Task: estimate the r²SCAN result for an O atom (bonded to 1 In, 1 Ga and 2 Zn; to 1 In, 1 Ga and 1 Zn without the defect; 2.27 Å from the defect) at interstitial H (charge -1; as H on metal; nearest metals Ga at 1.7 Å, Ga at 1.8 Å, Ga at 2.6 Å, Zn at 2.7 Å and In at 3.1 Å) in non-crystalline In–Ga–Zn oxide with [In]:[Ga]:[Zn] = 1:4:1 (remark: not checked against measurements; a learned potential made the glass; usually not the lowest form at this charge; without the cell's charged background, about 0.2 eV higher per unit of positive charge; with the core hole its sign may differ).
Answer: initial-state O 1s binding-energy shift (relative to its element's mean in the defect-free film) -0.05 eV and initial-state O 1s binding-energy shift (relative to the same atom without the defect) -0.23 eV

Q: What does r²SCAN give for an O atom (bonded to 2 In and 2 Ga; 2.82 Å from the defect) at an O vacancy (charge 0; the missing O was bonded to 1 In and 3 Ga; nearest metals Ga at 1.4 Å, In at 2.0 Å, Ga at 2.3 Å, Ga at 2.6 Å and Ga at 3.5 Å) in non-crystalline In–Ga–Zn oxide with [In]:[Ga]:[Zn] = 1:2:1 (remark: not checked against measurements; a learned potential made the glass; with the core hole its sign may differ)?
A: The initial-state O 1s binding-energy shift (relative to its element's mean in the defect-free film) is -0.01 eV and the initial-state O 1s binding-energy shift (relative to the same atom without the defect) is -0.07 eV.

Q: What does r²SCAN give for an O atom (bonded to 2 Ga and 1 Zn; 2.80 Å from the defect) at an O vacancy holding two H (charge 0; as two H on metals; the missing O was bonded to 1 In and 3 Zn; nearest metals Zn at 1.8 Å, In at 1.9 Å, Zn at 2.0 Å, Zn at 3.2 Å and Zn at 3.2 Å) in low-density a-InGaZnO4 (ρ = 4.75 g/cm³) (remark: not checked against measurements; a learned potential made the glass; includes a lasting rearrangement of the glass; with the core hole its sign may differ)?
A: The initial-state O 1s binding-energy shift (relative to its element's mean in the defect-free film) is 0.26 eV and the initial-state O 1s binding-energy shift (relative to the same atom without the defect) is 0.31 eV.

Q: What does r²SCAN give for an O atom (bonded to 2 In and 1 Ga; 3.99 Å from the defect) at an O vacancy holding one H (charge -1; as H on metal; the missing O was bonded to 1 In, 1 Ga and 1 Zn; nearest metals Ga at 1.5 Å, In at 1.8 Å, Zn at 2.1 Å, In at 3.6 Å and In at 3.6 Å) in non-crystalline In–Ga–Zn oxide with [In]:[Ga]:[Zn] = 2:1:1 (remark: not checked against measurements; a learned potential made the glass; it may ionize in a larger cell; metals trap two of the electrons, and in HSE06 such forms are almost never as stable as charge +1; without the cell's charged background, about 0.2 eV higher per unit of positive charge; with the core hole its sign may differ)?
A: The initial-state O 1s binding-energy shift (relative to its element's mean in the defect-free film) is -0.60 eV and the initial-state O 1s binding-energy shift (relative to the same atom without the defect) is -0.07 eV.

Task: estimate the r²SCAN result for an O atom (bonded to 2 Ga and 1 Zn; 3.42 Å from the defect) at an O vacancy (charge +2; the missing O was bonded to 3 Zn; nearest metals Zn at 1.8 Å, Zn at 1.9 Å, Ga at 3.0 Å, Ga at 3.1 Å and Ga at 3.2 Å) in amorphous Ga-Zn oxide (Ga:Zn = 1:2) (remark: not checked against measurements; a learned potential made the glass; includes a lasting rearrangement of the glass; without the cell's charged background, about 0.2 eV higher per unit of positive charge; with the core hole its sign may differ).
Answer: initial-state O 1s binding-energy shift (relative to its element's mean in the defect-free film) 0.12 eV and initial-state O 1s binding-energy shift (relative to the same atom without the defect) -0.16 eV

Q: What does r²SCAN give for an O atom (bonded to 3 In and 1 Zn; 3.92 Å from the defect) at interstitial H (charge +1; as a hydroxyl; nearest metals Zn at 2.4 Å, In at 2.6 Å, In at 2.7 Å, In at 2.7 Å and Zn at 3.0 Å) in amorphous InZnO_x (In/Zn = 2/1) (remark: not checked against measurements; a learned potential made the glass; includes a lasting rearrangement of the glass; without the cell's charged background, about 0.2 eV higher per unit of positive charge; with the core hole its sign may differ)?
A: The initial-state O 1s binding-energy shift (relative to its element's mean in the defect-free film) is 0.42 eV and the initial-state O 1s binding-energy shift (relative to the same atom without the defect) is 0.17 eV.

Task: estimate the r²SCAN result for an O atom (neighbours Ga at 1.78 Å (which has 4 O), Zn at 1.89 Å (4 O), Zn at 1.94 Å (4 O); H at 2.30 Å; 2.3 Å from the defect) at interstitial H (charge -1; as H on metal; nearest metals Zn at 1.6 Å, Zn at 1.8 Å, Zn at 2.6 Å, Ga at 2.9 Å and Ga at 3.4 Å) in non-crystalline In–Ga–Zn oxide with [In]:[Ga]:[Zn] = 1:3:6 (remark: not checked against measurements; a learned potential made the glass; usually not the lowest form at this charge; includes a lasting rearrangement of the glass; without the cell's charged background, about 0.2 eV higher per unit of positive charge; with the core hole its sign may differ).
Answer: initial-state O 1s binding-energy shift (relative to its element's mean in the defect-free film) -0.74 eV and initial-state O 1s binding-energy shift (relative to the same atom without the defect) -0.78 eV

Q: What does r²SCAN give for an O atom (bonded to 3 In; 2.05 Å from the defect) at interstitial H (charge +1; as a hydroxyl; nearest metals Zn at 2.3 Å, In at 2.4 Å, In at 2.6 Å, In at 2.7 Å and In at 3.5 Å) in non-crystalline In–Ga–Zn oxide with [In]:[Ga]:[Zn] = 3:2:1 (remark: not checked against measurements; a learned potential made the glass; without the cell's charged background, about 0.2 eV higher per unit of positive charge; with the core hole its sign may differ)?
A: The initial-state O 1s binding-energy shift (relative to its element's mean in the defect-free film) is 0.18 eV and the initial-state O 1s binding-energy shift (relative to the same atom without the defect) is 0.32 eV.

Task: estimate the r²SCAN result for an O atom (bonded to 3 In and 1 Zn; 3.41 Å from the defect) at an O vacancy holding one H (charge +1; as H on metal; the missing O was bonded to 2 In and 2 Zn; nearest metals Zn at 2.0 Å, In at 2.3 Å, In at 2.3 Å, Zn at 3.0 Å and Zn at 3.1 Å) in non-crystalline In–Ga–Zn oxide with [In]:[Ga]:[Zn] = 2:1:3 (remark: not checked against measurements; a learned potential made the glass; without the cell's charged background, about 0.2 eV higher per unit of positive charge; with the core hole its sign may differ).
Answer: initial-state O 1s binding-energy shift (relative to its element's mean in the defect-free film) 0.08 eV and initial-state O 1s binding-energy shift (relative to the same atom without the defect) 0.14 eV

Q: What does r²SCAN give for an O atom (neighbours Ga at 1.83 Å (which has 4 O), Ga at 1.92 Å (5 O), In at 2.40 Å (6 O)) in non-crystalline In–Ga–Zn oxide with [In]:[Ga]:[Zn] = 2:3:1 (sample 4, generated by quenching, no defect introduced) (remark: not checked against measurements; a learned potential made the glass)?
A: The initial-state O 1s binding-energy shift (relative to its element's mean in the defect-free film) is -0.22 eV.

Q: What does r²SCAN give for an O atom (bonded to 2 In, 1 Ga and 1 Zn; 3.46 Å from the defect) at an O vacancy (charge +2; the missing O was bonded to 2 In and 1 Ga; nearest metals In at 2.3 Å, Ga at 2.6 Å, In at 2.8 Å, Zn at 3.0 Å and In at 3.8 Å) in non-crystalline In–Ga–Zn oxide with [In]:[Ga]:[Zn] = 4:1:1 (remark: not checked against measurements; a learned potential made the glass; without the cell's charged background, about 0.2 eV higher per unit of positive charge; with the core hole its sign may differ)?
A: The initial-state O 1s binding-energy shift (relative to its element's mean in the defect-free film) is 0.37 eV and the initial-state O 1s binding-energy shift (relative to the same atom without the defect) is 0.17 eV.

Q: What does r²SCAN give for an O atom (bonded to 3 In and 1 Zn; 2.82 Å from the defect) at interstitial H (charge -1; as a hydroxyl; nearest metals Zn at 2.6 Å, In at 2.7 Å, Ga at 2.8 Å, In at 2.9 Å and In at 2.9 Å) in non-crystalline In–Ga–Zn oxide with [In]:[Ga]:[Zn] = 5:1:6 (remark: not checked against measurements; a learned potential made the glass; it may ionize in a larger cell; metals trap two of the electrons, and in HSE06 such forms are almost never as stable as charge +1; without the cell's charged background, about 0.2 eV higher per unit of positive charge; with the core hole its sign may differ)?
A: The initial-state O 1s binding-energy shift (relative to its element's mean in the defect-free film) is 0.01 eV and the initial-state O 1s binding-energy shift (relative to the same atom without the defect) is -0.06 eV.

Task: estimate the r²SCAN result for an O atom (bonded to 1 In and 3 Zn; 3.44 Å from the defect) at an O vacancy (charge 0; the missing O was bonded to 2 In and 1 Zn; nearest metals In at 2.0 Å, In at 2.1 Å, Zn at 2.6 Å, Zn at 2.8 Å and Zn at 3.4 Å) in amorphous In-Zn oxide (In:Zn = 1:3) (remark: not checked against measurements; a learned potential made the glass; it may ionize in a larger cell; with the core hole its sign may differ).
Answer: initial-state O 1s binding-energy shift (relative to its element's mean in the defect-free film) 0.24 eV and initial-state O 1s binding-energy shift (relative to the same atom without the defect) -0.04 eV

Q: What does r²SCAN give for an O atom (bonded to 4 In; 3.04 Å from the defect) at an O vacancy holding one H (charge +1; as H on metal; the missing O was bonded to 4 In; nearest metals In at 1.9 Å, In at 2.2 Å, In at 2.2 Å, In at 2.7 Å and In at 3.4 Å) in amorphous In2O3 (a-In2O3) (remark: not checked against measurements; a learned potential made the glass; without the cell's charged background, about 0.2 eV higher per unit of positive charge; with the core hole its sign may differ)?
A: The initial-state O 1s binding-energy shift (relative to its element's mean in the defect-free film) is 0.08 eV and the initial-state O 1s binding-energy shift (relative to the same atom without the defect) is 0.08 eV.

Task: estimate the r²SCAN result for an O atom (bonded to 3 In and 1 Zn; 2.94 Å from the defect) at an O vacancy holding one H (charge -1; as H on metal; the missing O was bonded to 2 In and 2 Zn; nearest metals Zn at 1.9 Å, In at 2.2 Å, In at 2.3 Å, Zn at 2.3 Å and Zn at 3.0 Å) in non-crystalline In–Ga–Zn oxide with [In]:[Ga]:[Zn] = 3:1:1 (remark: not checked against measurements; a learned potential made the glass; it may ionize in a larger cell; metals trap two of the electrons, and in HSE06 such forms are almost never as stable as charge +1; without the cell's charged background, about 0.2 eV higher per unit of positive charge; with the core hole its sign may differ).
Answer: initial-state O 1s binding-energy shift (relative to its element's mean in the defect-free film) -0.26 eV and initial-state O 1s binding-energy shift (relative to the same atom without the defect) -0.07 eV

Task: estimate the r²SCAN result for an O atom (bonded to 4 Zn; 3.00 Å from the defect) at an O vacancy holding two H (charge 0; as two H on metals; the missing O was bonded to 4 Zn; nearest metals Zn at 1.6 Å, Zn at 2.1 Å, Zn at 2.1 Å, Zn at 2.7 Å and Zn at 3.5 Å) in amorphous Ga-Zn oxide (Ga:Zn = 1:5) (remark: not checked against measurements; a learned potential made the glass; includes a lasting rearrangement of the glass; with the core hole its sign may differ).
Answer: initial-state O 1s binding-energy shift (relative to its element's mean in the defect-free film) -0.04 eV and initial-state O 1s binding-energy shift (relative to the same atom without the defect) -0.09 eV

Task: estimate the r²SCAN result for an O atom (bonded to 2 Ga and 1 Zn; 3.19 Å from the defect) at interstitial H (charge +1; as a hydroxyl; nearest metals Zn at 2.3 Å, Ga at 2.6 Å, Ga at 2.6 Å, Zn at 2.6 Å and Zn at 2.7 Å) in amorphous Ga-Zn oxide (Ga:Zn = 1:1) (remark: not checked against measurements; a learned potential made the glass; without the cell's charged background, about 0.2 eV higher per unit of positive charge; with the core hole its sign may differ).
Answer: initial-state O 1s binding-energy shift (relative to its element's mean in the defect-free film) 0.03 eV and initial-state O 1s binding-energy shift (relative to the same atom without the defect) 0.11 eV

Task: estimate the r²SCAN result for an O atom (bonded to 1 In and 2 Zn; to 1 In and 3 Zn without the defect; 1.69 Å from the defect) at interstitial H (charge -1; as a hydroxyl; nearest metals Zn at 2.4 Å, Zn at 2.4 Å, In at 2.6 Å, Zn at 2.7 Å and In at 2.9 Å) in amorphous InZnO_x (In/Zn = 1/5) (remark: not checked against measurements; a learned potential made the glass; it may ionize in a larger cell; metals trap two of the electrons, and in HSE06 such forms are almost never as stable as charge +1; without the cell's charged background, about 0.2 eV higher per unit of positive charge; with the core hole its sign may differ).
Answer: initial-state O 1s binding-energy shift (relative to its element's mean in the defect-free film) -0.29 eV and initial-state O 1s binding-energy shift (relative to the same atom without the defect) -0.58 eV

Q: What does r²SCAN give for an O atom (bonded to 3 Ga; to 1 In and 2 Ga without the defect; 2.58 Å from the defect) at an O vacancy (charge +2; the missing O was bonded to 1 In and 2 Ga; nearest metals Ga at 2.1 Å, Ga at 2.4 Å, Ga at 2.8 Å, In at 3.2 Å and Ga at 3.4 Å) in amorphous InGaO_x (In/Ga = 1/2) (remark: not checked against measurements; a learned potential made the glass; includes a lasting rearrangement of the glass; without the cell's charged background, about 0.2 eV higher per unit of positive charge; with the core hole its sign may differ)?
A: The initial-state O 1s binding-energy shift (relative to its element's mean in the defect-free film) is -0.21 eV and the initial-state O 1s binding-energy shift (relative to the same atom without the defect) is 0.08 eV.

Q: What does r²SCAN give for an O atom (bonded to 3 In and 1 Zn; 2.40 Å from the defect) at interstitial H (charge +1; as a hydroxyl; nearest metals In at 2.6 Å, In at 2.7 Å, In at 2.7 Å, In at 2.8 Å and In at 2.9 Å) in amorphous InZnO_x (In/Zn = 1/1) (remark: not checked against measurements; a learned potential made the glass; without the cell's charged background, about 0.2 eV higher per unit of positive charge; with the core hole its sign may differ)?
A: The initial-state O 1s binding-energy shift (relative to its element's mean in the defect-free film) is -0.10 eV and the initial-state O 1s binding-energy shift (relative to the same atom without the defect) is 0.14 eV.

Q: What does r²SCAN give for an O atom (bonded to 3 In and 1 Zn; 3.99 Å from the defect) at an O vacancy (charge 0; the missing O was bonded to 3 In; nearest metals In at 1.8 Å, In at 1.9 Å, In at 2.2 Å, Zn at 3.4 Å and Zn at 3.5 Å) in amorphous In-Zn oxide (In:Zn = 5:1) (remark: not checked against measurements; a learned potential made the glass; it may ionize in a larger cell; includes a lasting rearrangement of the glass; with the core hole its sign may differ)?
A: The initial-state O 1s binding-energy shift (relative to its element's mean in the defect-free film) is -0.24 eV and the initial-state O 1s binding-energy shift (relative to the same atom without the defect) is 0.03 eV.

Q: What does r²SCAN give for an O atom (bonded to 1 In and 2 Ga; 3.92 Å from the defect) (the higher in shift of 2 such) at interstitial H (charge +1; as a hydroxyl; nearest metals Ga at 2.4 Å, Ga at 2.5 Å, Ga at 2.5 Å, Zn at 2.6 Å and In at 3.1 Å) in non-crystalline In–Ga–Zn oxide with [In]:[Ga]:[Zn] = 1:3:2 (remark: not checked against measurements; a learned potential made the glass; without the cell's charged background, about 0.2 eV higher per unit of positive charge; with the core hole its sign may differ)?
A: The initial-state O 1s binding-energy shift (relative to its element's mean in the defect-free film) is 0.26 eV and the initial-state O 1s binding-energy shift (relative to the same atom without the defect) is 0.05 eV.

Q: What does r²SCAN give for an O atom (bonded to 3 In; 3.87 Å from the defect) at interstitial H (charge +1; as a hydroxyl; nearest metals In at 2.7 Å, In at 2.7 Å, In at 2.9 Å, Zn at 3.1 Å and In at 3.1 Å) in non-crystalline In–Ga–Zn oxide with [In]:[Ga]:[Zn] = 10:1:1 (remark: not checked against measurements; a learned potential made the glass; without the cell's charged background, about 0.2 eV higher per unit of positive charge; with the core hole its sign may differ)?
A: The initial-state O 1s binding-energy shift (relative to its element's mean in the defect-free film) is 0.05 eV and the initial-state O 1s binding-energy shift (relative to the same atom without the defect) is 0.21 eV.

Task: estimate the r²SCAN result for an O atom (bonded to 2 Ga and 1 Zn; 2.77 Å from the defect) at interstitial H (charge -1; as a hydroxyl; nearest metals Zn at 2.2 Å, Zn at 2.5 Å, Ga at 2.5 Å, Ga at 2.7 Å and Ga at 2.7 Å) in amorphous GaZnO_x (Ga/Zn = 2/1) (remark: not checked against measurements; a learned potential made the glass; the structure isn't a minimum in HSE06; metals trap two of the electrons; includes a lasting rearrangement of the glass; without the cell's charged background, about 0.2 eV higher per unit of positive charge; with the core hole its sign may differ).
Answer: initial-state O 1s binding-energy shift (relative to its element's mean in the defect-free film) 0.07 eV and initial-state O 1s binding-energy shift (relative to the same atom without the defect) 0.11 eV

Task: estimate the r²SCAN result for an O atom (bonded to 3 In and 1 Zn; 3.70 Å from the defect) at an O vacancy holding one H (charge -1; as H on metal; the missing O was bonded to 4 In; nearest metals In at 1.8 Å, In at 1.9 Å, In at 2.1 Å, In at 2.8 Å and Ga at 3.7 Å) in non-crystalline In–Ga–Zn oxide with [In]:[Ga]:[Zn] = 5:1:3 (remark: not checked against measurements; a learned potential made the glass; it may ionize in a larger cell; metals trap two of the electrons, and in HSE06 such forms are almost never as stable as charge +1; without the cell's charged background, about 0.2 eV higher per unit of positive charge; with the core hole its sign may differ).
Answer: initial-state O 1s binding-energy shift (relative to its element's mean in the defect-free film) -0.05 eV and initial-state O 1s binding-energy shift (relative to the same atom without the defect) -0.06 eV

Task: estimate the r²SCAN result for an O atom (bonded to 2 In and 1 Ga; 2.82 Å from the defect) at interstitial H (charge -1; as H on metal; nearest metals Ga at 1.6 Å, In at 2.3 Å, In at 3.0 Å, Ga at 3.4 Å and In at 3.5 Å) in amorphous InGaO_x (In/Ga = 3/1) (remark: not checked against measurements; a learned potential made the glass; usually not the lowest form at this charge; includes a lasting rearrangement of the glass; without the cell's charged background, about 0.2 eV higher per unit of positive charge; with the core hole its sign may differ).
Answer: initial-state O 1s binding-energy shift (relative to its element's mean in the defect-free film) -0.30 eV and initial-state O 1s binding-energy shift (relative to the same atom without the defect) 0.01 eV

Q: What does r²SCAN give for an O atom (bonded to 4 Zn; 3.11 Å from the defect) at interstitial H (charge -1; as H on metal; nearest metals Zn at 1.6 Å, In at 2.2 Å, Zn at 2.4 Å, Zn at 3.1 Å and In at 3.3 Å) in amorphous InZnO_x (In/Zn = 1/2) (remark: not checked against measurements; a learned potential made the glass; usually not the lowest form at this charge; without the cell's charged background, about 0.2 eV higher per unit of positive charge; with the core hole its sign may differ)?
A: The initial-state O 1s binding-energy shift (relative to its element's mean in the defect-free film) is 0.07 eV and the initial-state O 1s binding-energy shift (relative to the same atom without the defect) is -0.09 eV.

Task: estimate the r²SCAN result for an O atom (bonded to 2 Ga and 1 Zn; 3.13 Å from the defect) at an O vacancy holding two H (charge +2; as one H on metal and a hydroxyl; the missing O was bonded to 3 Ga; nearest metals Ga at 1.6 Å, Ga at 2.6 Å, Ga at 3.0 Å, Ga at 3.3 Å and Ga at 3.3 Å) in amorphous GaZnO_x (Ga/Zn = 5/1) (remark: not checked against measurements; a learned potential made the glass; without the cell's charged background, about 0.2 eV higher per unit of positive charge; with the core hole its sign may differ).
Answer: initial-state O 1s binding-energy shift (relative to its element's mean in the defect-free film) -0.02 eV and initial-state O 1s binding-energy shift (relative to the same atom without the defect) 0.00 eV

Task: estimate the r²SCAN result for an O atom (bonded to 1 Ga and 2 Zn; to 1 In, 1 Ga and 1 Zn without the defect; 2.45 Å from the defect) at an O vacancy (charge 0; the missing O was bonded to 1 In and 2 Zn; nearest metals Zn at 1.9 Å, Zn at 2.0 Å, Ga at 2.7 Å, In at 2.7 Å and Zn at 3.5 Å) in amorphous In-Ga-Zn oxide (In:Ga:Zn = 1:1:2) (remark: not checked against measurements; a learned potential made the glass; with the core hole its sign may differ).
Answer: initial-state O 1s binding-energy shift (relative to its element's mean in the defect-free film) 0.18 eV and initial-state O 1s binding-energy shift (relative to the same atom without the defect) 0.09 eV